Relaxed structures from a DFT study of interstitial Cu at the Ga core of the Frank partial of vacancy type in GaAs (F-43m)

They can include metastable forms and reference structures, such as a clean host or a free molecule. Learned potentials proposed many of the starting structures, and made any amorphous part.

The defect in the dipole's cell (As308CuGa308, charge -1), relaxed in r2SCAN:
617
Lattice="21.3215 -21.2769 -1.8854 20.0624 21.2769 1.9412 0 0 16.0337" pbc="T T T"
As 23.963 -11.874 0.049
Ga 26.282 -11.043 0.028
As 26.279 -8.587 0.032
Ga 28.526 -7.623 0.008
As 33.071 -7.482 0.025
Ga 7.86 -6.632 0.042
As 28.465 -5.215 0.031
Ga 24.01 -4.534 0.04
As 7.912 -4.163 0.03
Ga 30.546 -3.962 0.013
As 35.286 -3.753 0.035
Ga 10.275 -3.609 -0.033
Ga 3.344 -2.954 0.028
As 24.126 -2.101 0.039
Ga 29.646 -1.702 0.004
Ga 26.403 -1.227 0.026
As 3.491 -0.469 0.041
As 37.69 -0.345 0.046
As 19.104 -18.337 0.092
Ga 21.487 -17.578 0.094
As 21.579 -15.114 0.072
Ga 23.935 -14.337 0.059
Ga 16.945 -14.088 0.078
As 17 -11.623 0.07
Ga 19.346 -10.94 0.064
Ga 12.427 -10.39 0.078
As 19.379 -8.491 0.061
As 12.443 -7.936 0.089
Ga 21.701 -7.747 0.051
Ga 14.812 -7.381 0.058
Ga 35.275 -6.265 0.058
As 21.709 -5.303 0.052
As 14.847 -4.951 0.059
Ga 17.193 -4.324 0.065
Ga 37.613 -2.854 0.056
As 17.252 -1.906 0.087
Ga 19.568 -1.172 0.065
Ga 12.705 -0.592 0.093
Ga 14.961 2.114 0.214
As 12.605 1.738 0.868
Ga 9.474 7.564 1.785
As 7.357 6.183 1.937
As 14.095 7.646 1.922
As 9.535 10.018 1.872
As 16.307 11.019 1.946
Ga 11.695 11.322 1.912
Ga 27.455 -14.291 2.033
As 27.469 -11.791 2.038
Ga 29.684 -10.632 2.009
As 29.751 -8.174 2.028
Ga 25.146 -7.764 2.04
Ga 31.891 -6.822 2.035
As 25.138 -5.313 2.047
Ga 27.395 -4.382 2.04
As 31.885 -4.324 2.037
As 4.501 -3.83 2.03
Ga 6.889 -3.16 2.032
As 27.744 -1.957 2.036
Ga 23.006 -1.248 2.044
As 7.169 -0.647 2.021
As 34.086 -0.295 2.041
Ga 4.807 0.32 2.019
Ga 38.94 0.455 2.041
Ga 31.891 0.999 2.027
As 22.996 1.18 2.044
Ga 25.305 1.952 2.035
As 4.965 2.821 2.009
As 32.16 3.491 2.021
Ga 7.372 3.609 2.016
Ga 34.541 4.063 2.035
As 25.305 4.361 2.023
As 18.543 4.521 2.041
Ga 27.648 4.933 2.021
Ga 20.83 5.304 2.024
As 34.647 6.546 2.019
As 27.724 7.368 2.006
As 20.847 7.743 1.99
Ga 30.1 7.883 2.015
Ga 23.161 8.482 1.995
Ga 16.339 8.58 1.96
As 30.12 10.338 2.002
As 23.186 10.926 1.98
Ga 25.524 11.61 1.988
Ga 18.609 11.867 1.962
As 25.559 14.057 1.976
As 18.632 14.323 1.952
Ga 20.969 15.107 1.964
As 21.037 17.567 1.956
As 22.676 -18.405 2.102
Ga 17.937 -17.483 2.095
As 25.114 -15.147 2.066
As 18.06 -15.003 2.081
Ga 20.42 -14.272 2.077
As 20.476 -11.809 2.067
As 13.542 -11.321 2.073
Ga 22.812 -11.041 2.055
Ga 15.896 -10.707 2.074
As 22.837 -8.584 2.053
As 15.92 -8.257 2.074
As 8.955 -7.556 2.054
Ga 18.268 -7.617 2.066
Ga 11.304 -6.952 2.063
As 18.294 -5.181 2.07
As 11.322 -4.47 2.068
Ga 20.609 -4.45 2.058
Ga 13.731 -4.109 2.064
Ga 34.09 -2.993 2.05
As 20.697 -2.015 2.059
As 13.71 -1.715 2.073
Ga 16.088 -1.075 2.078
As 16.262 1.315 2.09
Ga 18.529 2.093 2.059
Ga 13.998 5.255 2.125
As 11.572 4.74 2.533
As 12.749 1.499 3.384
As 10.85 6.876 3.661
Ga 12.9 8.267 3.905
As 12.896 10.695 3.924
As 15.151 14.228 3.944
As 17.503 17.602 3.945
As 19.962 20.878 3.947
Ga 26.273 -11.039 4.044
As 26.279 -8.58 4.046
As 12.443 -7.925 4.044
Ga 28.513 -7.586 4.027
As 33.079 -7.487 4.042
As 28.494 -5.189 4.04
Ga 30.558 -3.894 4.034
Ga 3.351 -2.957 4.028
Ga 29.56 -1.702 4.004
Ga 26.38 -1.245 4.038
As 3.497 -0.473 3.999
Ga 1.155 0.397 3.993
As 30.543 0.502 4.036
Ga 35.361 0.527 4.042
As 26.403 1.141 4.046
Ga 21.867 2.019 4.048
Ga 15.046 2.109 4.026
As 8.553 2.616 4.044
As 35.618 3.064 4.037
Ga 3.743 3.652 3.995
As 28.738 4.117 4.042
As 21.919 4.453 4.035
Ga 31.126 4.484 4.039
Ga 24.226 5.193 4.042
Ga 17.436 5.343 4.043
As 31.208 6.946 4.019
Ga 33.57 7.497 4.025
As 24.273 7.624 4
As 17.442 7.774 3.984
Ga 26.611 8.281 3.988
Ga 19.736 8.586 3.996
As 26.64 10.716 3.986
As 19.748 11.034 3.972
Ga 29.012 11.262 4.002
Ga 15.136 11.757 3.955
Ga 22.073 11.799 3.981
As 22.117 14.256 3.97
Ga 24.468 14.973 3.981
Ga 17.461 15.131 3.955
Ga 19.866 18.398 3.959
As 19.103 -18.342 4.103
Ga 21.488 -17.582 4.107
As 21.577 -15.117 4.084
Ga 23.932 -14.34 4.074
Ga 16.939 -14.101 4.083
As 23.958 -11.875 4.062
As 16.997 -11.635 4.075
Ga 19.343 -10.946 4.072
Ga 12.431 -10.378 4.06
As 19.376 -8.496 4.069
Ga 21.699 -7.753 4.059
Ga 14.809 -7.363 4.083
Ga 7.854 -6.627 4.057
Ga 35.282 -6.28 4.055
As 21.705 -5.308 4.062
As 14.836 -4.927 4.092
Ga 24.005 -4.541 4.053
Ga 17.187 -4.321 4.074
As 7.898 -4.155 4.061
As 35.289 -3.75 4.073
Ga 37.642 -2.852 4.062
As 24.106 -2.108 4.055
As 17.251 -1.904 4.064
Ga 19.566 -1.166 4.053
Ga 12.71 -0.785 4.133
As 37.71 -0.351 4.053
Ga 8.244 0.117 4.146
As 19.568 1.263 4.089
As 15.175 4.5 4.086
Ga 10.265 -3.633 4.174
Ga 11.029 3.09 4.249
As 10.352 -1.216 4.814
Ga 28.618 1.823 4.8
Ga 9.558 7.326 5.784
As 9.597 9.871 5.829
As 7.345 6.147 5.899
As 13.997 7.513 5.938
Ga 11.692 11.299 5.925
Ga 27.491 -14.309 6.046
As 27.487 -11.804 6.034
Ga 29.717 -10.669 5.956
As 29.774 -8.193 6.002
Ga 31.899 -6.792 6.037
Ga 27.411 -4.376 6.047
As 31.891 -4.279 6.042
As 4.47 -3.846 6.04
As 27.756 -1.95 6.044
Ga 4.661 0.341 6.029
Ga 31.939 0.866 6.042
As 22.949 1.169 6.05
Ga 25.231 1.909 6.038
As 4.949 2.823 5.998
As 32.154 3.415 6.031
Ga 7.372 3.602 6.016
Ga 34.526 4.028 6.04
As 25.346 4.34 6.027
Ga 27.675 5.061 6.024
Ga 20.813 5.292 6.04
As 34.644 6.52 6.028
As 27.709 7.461 6.011
As 20.86 7.733 5.995
Ga 30.104 7.89 6.016
Ga 16.254 8.505 5.98
Ga 23.17 8.483 6.001
As 30.128 10.345 6.007
As 23.188 10.924 5.987
As 16.288 10.965 5.962
Ga 25.53 11.591 5.995
Ga 18.592 11.842 5.973
As 25.56 14.044 5.988
As 18.626 14.305 5.96
Ga 20.966 15.097 5.971
As 21.043 17.56 5.962
As 22.688 -18.405 6.115
Ga 17.93 -17.489 6.105
As 25.133 -15.147 6.074
As 18.055 -15.006 6.09
Ga 20.415 -14.274 6.086
As 20.473 -11.809 6.076
As 13.531 -11.301 6.076
Ga 22.808 -11.039 6.066
Ga 15.893 -10.721 6.078
As 22.837 -8.581 6.063
As 15.92 -8.277 6.075
Ga 25.146 -7.758 6.05
As 8.968 -7.563 6.059
Ga 18.264 -7.622 6.073
Ga 11.353 -7.082 6.076
As 25.149 -5.308 6.053
As 18.285 -5.189 6.075
As 11.407 -4.655 6.082
Ga 20.598 -4.456 6.064
Ga 13.743 -4.006 6.099
Ga 6.834 -3.161 6.063
Ga 34.076 -2.961 6.064
As 20.663 -2.023 6.066
As 13.858 -1.563 6.14
Ga 22.976 -1.257 6.055
Ga 16.209 -1.033 6.085
As 6.922 -0.632 6.082
As 34.131 -0.339 6.053
Ga 38.954 0.45 6.061
As 16.062 1.367 6.131
Ga 18.395 2.106 6.077
As 18.514 4.531 6.066
Ga 13.902 5.067 6.073
As 12.109 3.427 6.384
As 10.382 -1.18 7.34
Ga 28.62 1.826 7.274
As 10.704 6.858 7.841
Ga 12.835 8.191 7.935
As 12.878 10.65 7.935
As 15.145 14.23 7.95
Ga 26.286 -11.038 8.043
As 26.289 -8.581 8.047
Ga 28.54 -7.617 8.022
As 28.513 -5.209 8.036
As 7.913 -4.163 8.048
Ga 10.276 -3.609 7.984
Ga 3.352 -2.954 8.044
Ga 26.382 -1.235 8.045
Ga 8.331 0.213 7.962
Ga 1.155 0.398 8.036
As 30.541 0.501 8.045
As 26.404 1.149 8.033
As 8.583 2.824 8.044
As 35.613 3.047 8.042
Ga 3.764 3.654 8.004
As 28.738 4.124 8.011
As 21.926 4.451 8.039
Ga 31.128 4.482 8.02
Ga 24.231 5.191 8.014
As 31.208 6.945 8.018
Ga 33.566 7.51 8.022
As 24.27 7.623 8.011
As 17.455 7.766 7.977
Ga 26.609 8.277 8.031
Ga 19.745 8.581 7.989
As 26.636 10.711 8.01
As 19.752 11.028 7.977
Ga 29.006 11.259 8.007
Ga 15.115 11.745 7.955
Ga 22.074 11.793 7.988
As 22.111 14.247 7.977
Ga 24.458 14.962 7.985
Ga 17.463 15.124 7.961
As 17.505 17.598 7.956
Ga 19.876 18.401 7.965
As 19.992 20.88 7.957
As 19.102 -18.343 8.11
Ga 21.486 -17.579 8.11
As 21.579 -15.114 8.088
Ga 23.935 -14.336 8.075
Ga 16.943 -14.091 8.093
As 23.966 -11.872 8.065
As 16.998 -11.626 8.085
Ga 19.344 -10.942 8.08
Ga 12.426 -10.39 8.093
As 19.376 -8.493 8.077
As 12.442 -7.936 8.105
Ga 21.697 -7.749 8.066
As 33.072 -7.464 8.05
Ga 14.811 -7.382 8.074
Ga 7.861 -6.632 8.059
Ga 35.281 -6.271 8.067
As 21.702 -5.305 8.065
As 14.845 -4.952 8.076
Ga 24.002 -4.538 8.052
Ga 17.19 -4.324 8.082
Ga 30.566 -3.893 8.054
As 35.28 -3.743 8.068
Ga 37.637 -2.859 8.074
As 24.109 -2.106 8.053
As 17.249 -1.907 8.104
Ga 29.56 -1.704 8.064
Ga 19.564 -1.171 8.084
Ga 12.705 -0.593 8.11
As 3.494 -0.469 8.058
As 37.707 -0.357 8.068
Ga 35.352 0.507 8.076
As 19.573 1.259 8.052
Ga 21.871 2.017 8.055
As 15.117 4.513 8.115
Ga 17.394 5.34 8.076
Ga 14.961 2.111 8.231
Ga 10.73 4.355 8.156
As 12.605 1.737 8.886
Ga 9.473 7.567 9.802
As 14.099 7.641 9.937
As 9.533 10.023 9.89
Ga 11.69 11.327 9.927
Ga 27.455 -14.289 10.05
Ga 29.686 -10.627 10.03
As 29.76 -8.168 10.044
As 25.14 -5.312 10.05
Ga 27.398 -4.382 10.029
As 4.502 -3.831 10.049
Ga 6.889 -3.161 10.05
As 27.746 -1.955 10.046
As 7.17 -0.648 10.038
Ga 4.808 0.32 10.037
Ga 25.307 1.951 10.048
As 4.965 2.821 10.026
As 32.158 3.484 10.042
Ga 7.372 3.61 10.033
Ga 34.541 4.053 10.037
As 25.305 4.36 10.037
Ga 27.649 4.931 10.034
Ga 20.83 5.303 10.041
As 7.357 6.185 9.954
As 34.647 6.538 10.026
As 27.724 7.367 10.019
As 20.848 7.742 10.008
Ga 30.099 7.882 10.017
Ga 23.161 8.482 10.012
Ga 16.345 8.568 9.973
As 30.119 10.337 10.012
As 23.187 10.925 9.998
As 16.317 11.005 9.957
Ga 25.525 11.61 10.003
Ga 18.615 11.862 9.977
As 25.56 14.058 9.993
As 18.64 14.317 9.968
Ga 20.976 15.104 9.979
As 21.048 17.564 9.973
As 22.674 -18.406 10.119
Ga 17.941 -17.471 10.11
As 25.114 -15.146 10.082
As 18.065 -14.994 10.097
Ga 20.424 -14.267 10.093
As 20.479 -11.805 10.083
As 27.471 -11.789 10.054
As 13.545 -11.318 10.086
Ga 22.814 -11.039 10.071
Ga 15.898 -10.704 10.089
As 22.837 -8.582 10.067
As 15.921 -8.255 10.089
Ga 25.147 -7.762 10.051
As 8.955 -7.557 10.07
Ga 18.268 -7.615 10.082
Ga 11.305 -6.953 10.08
Ga 31.901 -6.798 10.067
As 18.294 -5.18 10.086
As 11.322 -4.47 10.085
Ga 20.608 -4.449 10.074
As 31.892 -4.293 10.06
Ga 13.731 -4.109 10.082
Ga 34.09 -2.985 10.103
As 20.694 -2.014 10.076
As 13.71 -1.716 10.091
Ga 23.003 -1.247 10.062
Ga 16.088 -1.076 10.097
As 34.073 -0.316 10.07
Ga 38.939 0.448 10.078
Ga 31.888 0.989 10.057
As 22.996 1.18 10.059
As 16.262 1.314 10.108
Ga 18.529 2.092 10.078
As 18.543 4.52 10.059
Ga 13.998 5.25 10.141
As 11.572 4.74 10.549
As 12.749 1.499 11.402
As 10.85 6.876 11.676
Ga 12.901 8.266 11.916
As 12.898 10.692 11.932
As 15.16 14.213 11.942
Ga 28.504 -7.587 12.033
Ga 35.297 -6.252 12.036
As 28.468 -5.191 12.038
Ga 3.345 -2.958 12.044
As 3.496 -0.473 12.016
Ga 1.153 0.395 12.013
Ga 35.367 0.562 12.042
Ga 15.046 2.108 12.044
As 35.625 3.09 12.04
Ga 3.742 3.653 12.012
Ga 31.118 4.519 12.039
As 31.207 6.97 12.027
Ga 33.574 7.5 12.035
As 24.273 7.624 12.017
As 17.442 7.774 12.002
Ga 26.611 8.283 12.002
Ga 19.737 8.586 12.013
As 26.64 10.717 12.002
As 19.748 11.034 11.991
Ga 29.012 11.261 12.015
Ga 15.14 11.749 11.955
Ga 22.073 11.799 11.999
As 22.117 14.255 11.989
Ga 24.468 14.973 11.999
Ga 17.463 15.127 11.966
As 17.507 17.597 11.963
Ga 19.867 18.395 11.969
As 19.964 20.876 11.965
As 19.1 -18.339 12.118
Ga 21.484 -17.582 12.122
As 21.577 -15.116 12.101
Ga 23.932 -14.341 12.09
Ga 16.948 -14.086 12.098
As 23.957 -11.876 12.078
As 17.002 -11.623 12.091
Ga 26.27 -11.041 12.058
Ga 19.348 -10.939 12.088
Ga 12.434 -10.378 12.076
As 26.272 -8.582 12.058
As 19.38 -8.49 12.084
As 12.445 -7.924 12.061
Ga 21.703 -7.748 12.074
As 33.094 -7.496 12.055
Ga 14.811 -7.361 12.1
Ga 7.854 -6.629 12.075
As 21.71 -5.305 12.074
As 14.838 -4.925 12.109
Ga 24.011 -4.538 12.06
Ga 17.19 -4.32 12.092
As 7.897 -4.157 12.079
Ga 30.542 -3.925 12.057
As 35.273 -3.769 12.089
Ga 37.591 -2.886 12.066
As 24.116 -2.106 12.065
As 17.252 -1.903 12.083
Ga 29.599 -1.701 12.088
Ga 19.568 -1.166 12.073
Ga 26.391 -1.237 12.06
As 37.697 -0.368 12.071
As 30.561 0.517 12.08
As 26.407 1.147 12.061
As 19.568 1.264 12.107
Ga 21.868 2.019 12.064
As 8.553 2.616 12.061
As 28.737 4.124 12.057
As 15.175 4.499 12.103
As 21.92 4.453 12.052
Ga 24.226 5.193 12.058
Ga 17.436 5.343 12.061
Ga 10.265 -3.634 12.192
Ga 12.709 -0.785 12.15
Ga 8.244 0.116 12.163
Ga 11.029 3.091 12.266
As 10.351 -1.217 12.831
Ga 28.622 1.83 12.816
Ga 9.558 7.326 13.8
As 9.6 9.868 13.846
As 7.345 6.146 13.916
Ga 11.696 11.301 13.933
Ga 29.704 -10.693 13.972
As 29.736 -8.23 14.015
Ga 31.848 -6.874 14.043
As 31.845 -4.42 14.035
Ga 4.66 0.34 14.046
As 4.947 2.822 14.015
As 32.148 3.516 14.047
Ga 7.371 3.601 14.032
As 25.347 4.343 14.044
Ga 27.674 5.071 14.038
As 34.653 6.54 14.042
As 13.996 7.515 13.953
As 27.709 7.468 14.027
As 20.86 7.735 14.014
Ga 30.103 7.9 14.032
Ga 16.252 8.511 13.996
Ga 23.171 8.483 14.019
As 30.129 10.352 14.023
As 23.187 10.925 14.005
As 16.283 10.971 13.977
Ga 25.53 11.59 14.012
Ga 18.588 11.846 13.99
As 25.559 14.043 14.006
As 18.62 14.308 13.98
Ga 20.96 15.098 13.988
As 21.037 17.561 13.979
As 22.685 -18.406 14.13
Ga 17.945 -17.462 14.121
As 25.13 -15.15 14.091
As 18.065 -14.986 14.106
Ga 20.422 -14.263 14.102
Ga 27.486 -14.317 14.063
As 20.478 -11.802 14.093
As 27.477 -11.815 14.051
As 13.535 -11.296 14.094
Ga 22.811 -11.035 14.082
Ga 15.897 -10.716 14.096
As 22.837 -8.578 14.079
As 15.924 -8.273 14.092
Ga 25.146 -7.758 14.065
As 8.969 -7.564 14.077
Ga 18.268 -7.62 14.09
Ga 11.354 -7.082 14.093
As 25.143 -5.308 14.067
As 18.292 -5.186 14.092
As 11.408 -4.655 14.099
Ga 20.606 -4.455 14.081
Ga 27.402 -4.378 14.054
Ga 13.744 -4.005 14.116
As 4.465 -3.846 14.057
Cu 34.066 -3.581 14.065
Ga 6.83 -3.162 14.08
As 20.673 -2.022 14.083
As 27.757 -1.952 14.056
Ga 22.989 -1.258 14.072
Ga 16.209 -1.033 14.103
As 6.921 -0.633 14.099
As 34.131 -0.196 14.064
Ga 38.943 0.449 14.075
Ga 31.986 1.016 14.054
As 22.951 1.169 14.066
As 16.063 1.369 14.149
Ga 25.232 1.911 14.053
Ga 18.396 2.108 14.095
Ga 34.538 4.054 14.053
As 18.514 4.533 14.085
Ga 13.902 5.07 14.089
Ga 20.813 5.293 14.057
As 13.858 -1.563 14.157
As 12.109 3.428 14.401
Ga 28.61 1.844 15.292
As 10.382 -1.18 15.357
Ga 32.853 -2.027 15.544
As 10.704 6.858 15.857
As 12.878 10.65 15.948
Ga 8.33 0.213 15.978
Ga 1.151 0.397 16.049
As 30.549 0.545 16.037
Ga 3.76 3.651 16.02
As 28.735 4.14 16.029
Ga 24.232 5.191 16.031
As 31.207 6.973 16.043
Ga 33.571 7.516 16.042
As 24.271 7.623 16.029
As 17.45 7.775 15.996
Ga 12.834 8.194 15.95
Ga 26.61 8.279 16.05
Ga 19.742 8.585 16.007
As 26.637 10.712 16.028
As 19.747 11.032 15.996
Ga 29.007 11.258 16.027
Ga 15.11 11.76 15.97
Ga 22.07 11.795 16.006
As 15.131 14.239 15.958
As 22.106 14.249 15.996
Ga 24.454 14.962 16.003
Ga 17.447 15.131 15.981
As 17.488 17.604 15.968
Ga 19.858 18.4 15.979
As 19.984 20.88 15.972
Ga 35.354 0.597 16.061
As 26.402 1.156 16.051
As 19.575 1.258 16.068
Ga 21.873 2.016 16.071
As 8.583 2.824 16.06
As 35.63 3.109 16.072
As 15.116 4.516 16.132
As 21.927 4.451 16.056
Ga 31.119 4.522 16.051
Ga 17.392 5.346 16.094
Ga 10.73 4.356 16.174
